Simulation summary

1. (001)-oriented monoclinic HfO2 after surface hydroxylation (7.6 × 10¹⁴ OH/cm² in bridging sites), Cl atom (in Cl3Hf; bonded to Hf; one of 2 alike) of the adsorbed product of the step O-H* + HfCl4 → O-HfCl3* + HCl, adsorbed at a surface density of 0.95 × 10¹⁴ per cm²: PBEsol ΔSCF on r2SCAN+rVV10 geometries (remark: its lab check passed, but had no case like this; the product may have lower forms) core-level Cl 2p3/2 binding energy (from the vacuum level of the adsorbate-free surface, calibrated to one measured line) 203.36 eV
2. scandium replacing gallium paired with a vacancy of nitrogen at the 180-degree domain wall on (21-30) in wurtzite GaN, IDB* with kinks 2.5 u.c. apart, migration step = shift of the existing kinks, q = +1, r_1 = (0.333, 0.667, 0), r_2 = (-0.333, 0.333, 0) (fractional, nonpolar parent cell), A_wall = 87 Å² per defect: HSE06 on r2SCAN+rVV10 geometries (remark: not checked against measurements; uncorrected for its images' field, which can attract the wall) binding energy to the wall (positive if they attract) 0.448 eV, size of its energy difference between the two domains 0.001 eV
3. surface dissociation step CH3C(O)CHC(CH2)O* + * → CH3C(O)CHCCH2* + O* on Al/Ir-terminated IrAl(110): harmonic transition-state theory on rev-vdW-DF2 (remark: this method missed its lab check on barriers) log10 of the forward rate constant in s⁻¹ (200 °C) 2.9, log10 of the forward rate constant in s⁻¹ (300 °C) 4.7, log10 of the forward rate constant in s⁻¹ (400 °C) 5.9, log10 of the backward rate constant in s⁻¹ (300 °C, per site at unit coverages) 3.6
4. amorphous Al2O3 surface with an OH density of 7.2 nm⁻², reaction [C2H3O2]* + Mo(CO)6 → [C2H3O2]Mo(CO)5* + CO at a full inhibitor layer of acetic acid (bound by AcOH + OH* → C2H3O2* + H2O; 5.4 per nm²), less one molecule per cell,, 1.11 nm² slab cell, gas phase at 10 Pa: transition-state theory on rev-vdW-DF2//r2SCAN+rVV10 (remark: not checked against measurements; one patch of a glass that a learned potential made; the reference layer relaxed to a lower form; the slab has a lower form; with estimated vibrations) log10 of the net rate per site in s⁻¹, ignoring competing reactions (150 °C) -9.4, log10 of the net rate per site in s⁻¹, ignoring competing reactions (250 °C) -7.6, log10 of the net rate per site in s⁻¹, ignoring competing reactions (350 °C) -6.4
5. adatom on Ir(111), reaction Ir* + 3 Hhfac(g) → Ir(hfac)3(g) + 1.5 H2(g) at the added Ir atom (originally bonded to 3 Ir), surface area of 1.59 nm² per cell: RPBE//r2SCAN+rVV10 (remark: not checked against measurements; its electronic state is in doubt) overall reaction energy per atom removed -0.20 eV
6. gas-phase reaction HCl + Si(NH2)3 → H + SiCl(NH2)3, second reactant: a molecular model of a K centre, which is a threefold Si with an unpaired electron; surface modeled: silicon nitride: transition-state theory with Eckart tunneling on PBE0-D3(BJ)//ωB97X-D3(BJ) (remark: not checked against measurements) log10 of the rate constant in cm³ molecule⁻¹ s⁻¹ (100 °C, high-pressure limit) -16.2, log10 of the rate constant in cm³ molecule⁻¹ s⁻¹ (200 °C, high-pressure limit) -15.5, log10 of the rate constant in cm³ molecule⁻¹ s⁻¹ (300 °C, high-pressure limit) -15.0, log10 of the rate constant in cm³ molecule⁻¹ s⁻¹ (400 °C, high-pressure limit) -14.7
7. amorphous indium gallium oxide with an atomic In:Ga ratio of 2:1, O atom (bonded to 2 In and 2 Ga; 3.14 Å from the defect) at an O vacancy (charge 0; the missing O was bonded to 2 In and 1 Ga; nearest metals In at 1.5 Å, In at 1.8 Å, Ga at 1.9 Å, Ga at 3.5 Å and In at 3.6 Å): r²SCAN (remark: not checked against measurements; a learned potential made the glass; with the core hole its sign may differ) initial-state O 1s binding-energy shift (relative to its element's mean in the defect-free film) -0.47 eV, initial-state O 1s binding-energy shift (relative to the same atom without the defect) 0.04 eV
8. solution-phase binding step F⁻ + [AlF4(H2O)2]⁻ ⇄ [AlF5(H2O)]²⁻ + H2O (solvent: water): r2SCAN-D4/SMD//B3LYP-D4 with no outer waters (remark: the same calculation in ωB97M-V/SMD missed its lab check; the method's mean absolute error on like measurements is 8.8 log units) log10 of the binding constant at 25 °C 11.0
9. amorphous mixed oxide of indium, gallium and zinc in the atomic proportions 1:2:1, O atom (bonded to 2 Ga and 1 Zn; 3.58 Å from the defect) at an O vacancy (charge +2; the missing O was bonded to 2 In and 1 Ga; nearest metals Ga at 2.0 Å, In at 2.0 Å, In at 2.9 Å, In at 3.4 Å and Ga at 3.5 Å): r²SCAN (remark: such values missed their lab check; a learned potential made the glass; includes a lasting rearrangement of the glass) quadrupole coupling C_Q of ¹⁷O 5.83 MHz, field-gradient asymmetry η 0.63
10. amorphous SiO2 surface with an OH density of 4.1 nm⁻², reaction O-[C4H12NSi]* + HfCpCl3 → O-Hf(C5H5)Cl2* + [C4H12NSi]Cl (HfCpCl3 = trichloro(cyclopentadienyl)hafnium) at a full inhibitor layer of bis(dimethylamino)dimethylsilane (bound by SiMe2(NMe2)2 + H* → SiC4H12N* + C2H7N; 2.1 per nm²), 1.45 nm² slab cell, gas phase at 10 Pa: transition-state theory on HSE06-D3(BJ)//r2SCAN+rVV10 (remark: not checked against measurements; one patch of a glass that a learned potential made; the slab has a lower form; with estimated vibrations) log10 of the net rate per site in s⁻¹, ignoring competing reactions (150 °C) -22.5, log10 of the net rate per site in s⁻¹, ignoring competing reactions (250 °C) -18.7, log10 of the net rate per site in s⁻¹, ignoring competing reactions (350 °C) -16.1
11. polar o-Hf0.5Zr0.5O2 with 6.25% of the cations replaced by Lu and 1.56% of the O sites left vacant as compensation, unstressed, one Hf15Zr15Lu2O63 special quasi-random structure, single-domain, long axis labelled 1, positive 3 along the polarization relative to the fluorite parent phase: GGA-PBEsol (remark: not checked against measurements) piezoelectric constant e33 -1.26 C/m², piezoelectric constant e31 -1.22 C/m², piezoelectric constant e32 -1.43 C/m², piezoelectric constant e15 -0.18 C/m², piezoelectric constant e24 0.70 C/m²
12. AlH(CH3)Cl* on Al/Co-terminated CoAl(110): rev-vdW-DF2 (remark: some starts fell apart, so it may be short-lived) Al-Cl bond length within the adsorbate 2.29 Å, Al-H bond length within the adsorbate 1.97 Å
13. isolated slab with 3 metal-atom layers built from bulk P21/c ZrO2 in the (-111) orientation, double-sided H2O adsorption, 4 per side per 44 Å² cell: HSE06 on r2SCAN+rVV10 geometries (remark: not checked against measurements; some molecules are loosely bound and turn easily; sensitive to the arrangement of H; the k-mesh can miss a band edge) ionisation energy (face with the higher vacuum level) 7.33 eV, ionisation energy (face with the lower vacuum level) 6.41 eV, electron affinity (face with the higher vacuum level) 1.85 eV, electron affinity (face with the lower vacuum level) 0.93 eV, computed band gap (counting any surface states) 5.5 eV
14. CH2NH on the Si-terminated (110) surface of Mo3Si: rev-vdW-DF2 (remark: this method missed its lab check on binding energies) harmonic free energy of adsorption at 10 Pa (200 °C) -0.33 eV, harmonic free energy of adsorption at 10 Pa (300 °C) -0.06 eV, harmonic free energy of adsorption at 10 Pa (400 °C) 0.21 eV
15. Ru/1H-MoTe2 free-standing monolayer with one Te2 double vacancy, both Te atoms of a column removed (one Ru atom), landing site, 61 atoms in the sheet supercell: HSE06+rVV10 on r2SCAN+rVV10 geometries highest filled level relative to the vacuum (on the atom's side) -5.28 eV, lowest empty level relative to the vacuum (on the atom's side) -4.17 eV
16. EtSH adsorbed on bare anatase TiO2(101), not dissociated, surface concentration 0.86E14 cm-2: r2SCAN+rVV10 deformation energy of the surface 0.15 eV, deformation energy of the adsorbate 0.03 eV, interaction energy of the deformed adsorbate and surface -1.20 eV, nonlocal dispersion term of the adsorption energy -0.29 eV
17. calcium disilicide (space group R-3m), exchange of a host Si atom with a neighboring Si vacancy, Si(6c) → Si(6c) jump between equivalent sites, d = 2.43 Å, fractional displacement (-0.33, 0.33, -0.03), site with nearest neighbor Si at 2.43 Å: r2SCAN + a wind-force scattering model (remark: this method missed its lab check; the scattering model may not suit this case; may be far off, as the crystal has few carriers) electron-wind coefficient K, the wind's effective charge times the resistivity (negative if pushed along the electron flow) (current along the jump) -208 μΩ cm, electron-wind coefficient K, the wind's effective charge times the resistivity (negative if pushed along the electron flow) (current across c) -165 μΩ cm
18. aqueous reaction Si(NHSiH3)(OH)2-NHSiH3 + HF2⁻ (Si–N scission, SiN_x cluster model), 3 extra explicit H2O, [etchant] = 1 M, associative pathway: r2SCAN-D4/SMD//B3LYP-D4 (remark: this method missed its lab check; ωB97M-V's Si-N barriers are far below those from measured etch rates) Gibbs energy barrier at 25 °C (largest rise from the reactants or any minimum reached first) 48.5 kJ/mol, log10 of the Eyring rate per bond in s⁻¹ (25 °C, 1 mol/L of etchant) 4.3
19. Zr (space group P63/mmc), Ni on Zr's site: optB86b-vdW on r2SCAN geometries (remark: not checked against measurements) solution energy (against bulk Ni) 0.44 eV
20. gaseous GeCl2(NH2)⁺, singlet, cation of: amidodichlorogermanium: ωB97X-D3(BJ) Hirshfeld charge on the Ge atom 0.71 e, Hirshfeld charge on each Cl atom 0.08 e, Hirshfeld charge on the amido ligand 0.14 e
21. the gas-phase dissociative ionization e⁻ + ZnMeCl → ZnCl + CH3⁺ + 2 e⁻: B2GP-PLYP-D3(BJ)//ωB97X-D3(BJ) (remark: not checked against measurements) thermochemical threshold energy at 0 K 12.90 eV
22. hafnon (hafnium orthosilicate), Si(Hf), charge -1, spin 1/2, about C1 symmetry, nucleus: O with 2 Si at 1.65 to 1.75 Å and 1 Hf at 2.35 Å, 1.75 Å from the atom with the most spin: HSE principal ¹⁷O hyperfine value (smallest in size) -70.4 MHz, principal ¹⁷O hyperfine value (middle in size) -70.7 MHz, principal ¹⁷O hyperfine value (largest in size) -93.6 MHz, core-polarization part of the isotropic ¹⁷O hyperfine coupling 4.70 MHz
23. Y (single atom) / free-standing pristine 1L 1T-SnS2, at its energetically most favourable site: r2SCAN+rVV10 (remark: the spin state depends on the k-mesh) Hirshfeld moment of Y 0.03 μB, net spin moment 1 μB
24. Zr2Si (space group I4/mcm), Zr vacancy: RPBE + dilute-defect thermodynamics (remark: not checked against measurements; it's magnetic in only some functionals) effective formation energy at low temperature (stoichiometric crystal) 3.52 eV
25. single Hf vacancy in a freestanding 1T-HfS2 monolayer: rev-vdW-DF2 (remark: the same atoms are lower as another defect; one charge is never the lowest in HSE06 (negative U); such values missed their lab check) transition level above valence band (+2/+1) -0.25 eV, transition level below conduction band (+2/+1) 1.47 eV, transition level relative to the vacuum level (+2/+1) -6.77 eV
26. pristine Ag(111) surface, etch step Cl2(g) → 2 Cl (each on 3 Ag) (Cl2 breaking its Cl-Cl bond), surface area of 1.15 nm² per cell: rev-vdW-DF2//r2SCAN+rVV10 (remark: not checked against measurements) reaction energy (from the separated reactants to the product) -3.29 eV
27. MeOH adsorbed on Si(110), with one H on each top Si atom, not dissociated, surface concentration 0.80E14 cm-2: r2SCAN+rVV10 (remark: not checked against measurements) adsorption energy (negative if bound) -0.23 eV
28. PbTiO3 crystallized in a perovskite lattice, P4mm film in (001) orientation, strained -2% along both in-plane directions: r2SCAN+rVV10 (remark: not checked against measurements) mean bond length of Pb 2.646 Å, shortest bond of Pb 2.518 Å, effective coordination number of Pb 8.3, largest displacement of Pb from its ideal site 0.47 Å, mean bond length of Ti 1.922 Å, shortest bond of Ti 1.769 Å
29. the gas-phase dissociative electron attachment e⁻ + IrF5 → IrF4 + F⁻: ωB97M-V//ωB97X-D3(BJ) (remark: not checked against measurements; includes a large, rough spin-orbit shift) thermochemical threshold energy at 0 K -1.46 eV
30. additional copper atom in the amorphous Ge2As3Se5 matrix, Fermi energy at midgap: DD-PBE0 on r2SCAN geometries (remark: not checked against measurements; a learned potential made the glass; the guest binds to a flaw of the glass in some cells) most stable charge state 1 e
31. V2B3 (space group Cmcm), (001) top surface, current in that plane and perpendicular to [100], single crystal with fully diffuse surfaces: r2SCAN + a Boltzmann size-effect model (remark: not checked against measurements; its bulk resistivity comes from a calculation that missed its lab check) square-wire resistivity at 295 K (5 nm wide) 42.7 μΩ cm, square-wire resistivity at 295 K (10 nm wide) 29.6 μΩ cm, square-wire resistivity at 295 K (20 nm wide) 22.9 μΩ cm
32. β-Si3N4(0001) (6.0 NH2/nm², 6.0 NH/nm²), N atom (in C6H16HfN2; bonded to 2 C and Hf; one of 2 alike) of the adsorbed product of the step N-H* + N-Hf(NEtMe)3* → (N)2Hf(NEtMe)2* + HNEtMe (earlier: Hf(NEtMe)4 binds at N-H and loses NEtMe as HNEtMe), adsorbed at a surface density of 0.67 × 10¹⁴ per cm²: r2SCAN on r2SCAN+rVV10 geometries (remark: the product may have lower forms) Bader charge of N (ground state) -1.29 e, Bader charge of N (with the core hole, counting its charge) -1.20 e, adsorbate's gain of Bader electrons with the core hole (which overstates the charge transfer) 0.19, range of the initial-state N 1s shifts over the like atoms (highest less lowest) 0.19 eV